We ran DFT-HSE06 on orthoferrite YbFeO3 in Pnma and found that its calculated band gap is 3.66 eV. In experiments on it, the optical gap is 2.1 eV (orthorhombic).